r²SCAN+rVV10 run on Ag2HfTe3 [C2/m] finished: density = 7.80 g/cm³, energy above competing phases = 22 meV/atom, cohesive energy = 3.92 eV/atom